With BLYP, we obtain for Te at the As position (Te_As) (next to 1 Ga and 3 In) in trigonal InGa2As2Sb (P3m1) (doped with 25% tellurium) a DOS near EF (about ±0.4 eV) of 0.242 states/eV per atom. Calculations on rhombohedral Hf2ZrTi2N5 (R-3m) with DFT-PBEsol yield a DOS near EF (about ±0.4 eV) of 0.357 states/eV per atom. Calculations on orthorhombic Fe5Co2 (Fmmm) with DFT-r2SCAN yield a DOS near EF (about ±0.4 eV) of 0.527 states/eV per atom, a spin polarisation near the Fermi level of -49.50 % and a largest single-site spin moment (m_max) of 2.867 μB. With DFT-r2SCAN, we obtain for Ni at the Co position (Ni_Co) (site 6 of 7) in orthorhombic Co7Cu3 (Amm2) (doped with 14.3% nickel) a DOS near EF (about ±0.4 eV) of 0.752 states/eV per atom, a spin polarisation near the Fermi level of -62.04 %, a cell spin magnetic moment of 11.32 μB and a largest single-site spin moment (m_max) of 1.966 μB. Calculations on TaMoSe4 (P-6m2) with optB88-vdW yield a DOS near EF (about ±0.4 eV) of 0.366 states/eV per atom. With SCAN, we obtain for trigonal In3PSb2 (P3m1) a DOS near EF (about ±0.4 eV) of 0.063 states/eV per atom. With DFT (LDA), we obtain for Ag4Pb2SiGeS8 (C2) a DOS near EF (about ±0.4 eV) of 0.119 states/eV per atom. With DFT-PBEsol, we obtain for Ta substituting for Nb in NbH (I4/mmm) (1 in 16) (remark: doubtful: the cells may differ in a second way, such as a distortion that only some of them made, so their differences needn't come from the stated change) a DOS near EF (about ±0.4 eV) of 0.471 states/eV per atom. With DFT-r2SCAN, we obtain for N at the S position (N_S) in hexagonal TaSTe (P-6m2) (doped with 25% nitrogen) a DOS near EF (about ±0.4 eV) of 0.665 states/eV per atom. With LAK, we obtain for a neutral Al vacancy (V_Al) (next to 9 Al and 5 Ru) in tetragonal Ru2Al3 (I4/mmm) (45-atom host supercell) a DOS near EF (about ±0.4 eV) of 0.321 states/eV per atom. With DFT-PBEsol, we obtain for TiNbInC (P-6m2) a DOS near EF (about ±0.4 eV) of 0.372 states/eV per atom. With DFT-r2SCAN, we obtain for a sheet of TaSe2 (remark: doubtful) a DOS near EF (about ±0.4 eV) of 0.628 states/eV per atom. With WC, we obtain for a neutral Ag interstitial in 4H-Ag (P63/mmc) (36-atom cell) (remark: doubtful) a DOS near EF (about ±0.4 eV) of 0.238 states/eV per atom. Calculations on Ni2GeSi (Pmm2) with PW91 yield a DOS near EF (about ±0.4 eV) of 0.316 states/eV per atom. Calculations on tetragonal RuAl2 (P4/mmm) with DFT-PBEsol yield a DOS near EF (about ±0.4 eV) of 0.371 states/eV per atom. With DFT-r2SCAN, we obtain for Ag at the Hg position (Ag_Hg) in cubic HgMnO3 (Pm-3m) (doped with 12.5% silver) (remark: doubtful) a DOS near EF (about ±0.4 eV) of 0.246 states/eV per atom and a spin polarisation near the Fermi level of 5.62 %.